Simulation summary

With ωB97M-V//ωB97X-D3(BJ), we obtain for gaseous SF3Br (name: bromotrifluorosulfur) a Br 4p share of the orbital emptied by vertical ionization of 33 %, a F 2p share of the orbital emptied by vertical ionization of 33 %, a S 3p share of the orbital emptied by vertical ionization of 19 %, a S 3s share of the orbital emptied by vertical ionization of 12 % and a root-mean-square radius of the orbital emptied by vertical ionization of 1.8 Å. Calculations on gaseous CHFClBr (name: bromochlorofluoromethane) with ωB97M-V//ωB97X-D3(BJ) yield a Br 4p share of the orbital emptied by vertical ionization of 82 %, a Cl 3p share of the orbital emptied by vertical ionization of 17 % and a root-mean-square radius of the orbital emptied by vertical ionization of 1.7 Å. With ωB97M-V//ωB97X-D3(BJ), we obtain for gaseous CHFBr2 (name: dibromofluoromethane) a Br 4p share of the orbital emptied by vertical ionization of 100 % and a root-mean-square radius of the orbital emptied by vertical ionization of 2.0 Å. With ωB97M-V//ωB97X-D3(BJ), we obtain for gaseous SeBr3 (name: selenium tribromide) a Br 4p share of the orbital emptied by vertical ionization of 59 %, a Se 4p share of the orbital emptied by vertical ionization of 36 % and a root-mean-square radius of the orbital emptied by vertical ionization of 2.3 Å. Calculations on gaseous [MgBr2]2 (name: magnesium dibromide dimer) with ωB97M-V//ωB97X-D3(BJ) yield a Br 4p share of the orbital emptied by vertical ionization of 99 % and a root-mean-square radius of the orbital emptied by vertical ionization of 2.5 Å. With ωB97M-V//ωB97X-D3(BJ), we obtain for gaseous TiCl2Br2 (name: dibromodichlorotitanium) a Br 4p share of the orbital emptied by vertical ionization of 92 %, a Cl 3p share of the orbital emptied by vertical ionization of 7 % and a root-mean-square radius of the orbital emptied by vertical ionization of 2.3 Å. With ωB97M-V//ωB97X-D3(BJ), we obtain for gaseous SnF2Br2 (name: dibromodifluorotin) a Br 4p share of the orbital emptied by vertical ionization of 99 % and a root-mean-square radius of the orbital emptied by vertical ionization of 2.4 Å. Calculations on gaseous SnMe2Br2 (name: dibromodimethyltin) with ωB97M-V//ωB97X-D3(BJ) yield a Br 4p share of the orbital emptied by vertical ionization of 58 %, a C 2p share of the orbital emptied by vertical ionization of 34 % and a root-mean-square radius of the orbital emptied by vertical ionization of 2.5 Å. With ωB97M-V//ωB97X-D3(BJ), we obtain for gaseous GeCl2Br2 (name: dibromodichlorogermane) a Br 4p share of the orbital emptied by vertical ionization of 98 % and a root-mean-square radius of the orbital emptied by vertical ionization of 2.2 Å. Calculations on gaseous CHBr3 (name: tribromomethane) with ωB97M-V//ωB97X-D3(BJ) yield a Br 4p share of the orbital emptied by vertical ionization of 100 % and a root-mean-square radius of the orbital emptied by vertical ionization of 2.2 Å.